Simulation summary

When the tetragonal LaRu2Si2 (1 0 1) surface (I4/mmm) (Si-terminated, with Ru beneath) is calculated with r²SCAN, the surface formation energy is 2.1 J/m2. When the orthorhombic Cs2KCoF6 (1 1 0) surface (Immm) (KCoF4-terminated, with F beneath, from the bulk band edges) is calculated with r2SCAN+U, the conduction band minimum below the vacuum level is 4.6 eV. We ran r2SCAN+rVV10 with HSE06 band edges on a H interstitial defect (H(i)) in hexagonal AcCl3 (P6_3/m) (optimal growth conditions for forming the defect) and found that its defect formation energy E^f for a mid-gap Fermi level is 2.17 eV. When the orthorhombic Y6RuRh5 (0 2 1) surface (Cmmm) (terminated by half a plane of Rh, with Y, Rh, Y, Rh, Y and Ru beneath) is calculated with r²SCAN, the surface formation energy is 1.6 J/m2. When Ta on Ti's site in tetragonal BaTiO3 (P4mm) (in the growth that favours it most) is calculated with r2SCAN with HSE06 band edges (remark: further charges may be stable; By its imaginary polar vibration the perfect crystal would distort at 0 K, and these numbers are for the undistorted form), the formation energy at the VBM for charge state +1 is -3.09 eV and the formation energy at the VBM for charge state 0 is 0.22 eV. When the monoclinic ScGaO3 (1 1 0) surface (C2/c) (O-terminated, with Sc beneath, from the bulk band edges) is calculated with HSE06, the E_vac − E_VBM is 7.8 eV. We ran HSE06 on a Zn substitutional on Ga neighboring a native Ga interstitial (Zn(Ga)–Ga(i)) in GaN (remark: Zn_Ga–Ga_i(0) has rearranged away from the named sites) and found that its total magnetic moment in charge state 0 is 0 μB. When the monoclinic Ba2Cd(HPO4)2(H2PO4)2 (0 1 1) surface (P2_1/c) (terminated by H (out of BaHO2), with BaO2 (out of BaHO2) and HO beneath, from the bulk band edges) is calculated with r²SCAN, the E_vac − E_VBM is 6.5 eV. We ran r²SCAN on the (100) surface of Ba2LaCu2CoO7 (Pmmm) (ending in Cu2CoO5 over Ba2LaO2) and found that its work function φ is 6.0 eV. When the (100) surface of BaFe2(P2O7)F2 (Pmmn) (ending in half a plane of Fe over 2 O, from the bulk band edges) is calculated with HSE06, the E_vac − E_VBM is 5.5 eV. We ran r2SCAN+rVV10 on a neutral N vacancy in C2H6ClCuN7 (P21/c) (site 4e at 0.12 0.56 0.59, N-rich) and found that its E_form is -1.6 eV. We ran r²SCAN on a random alloy of (Ga0.875Ag0.125)2O3 (C2/m) and found that its E_form is -1.8 eV/atom.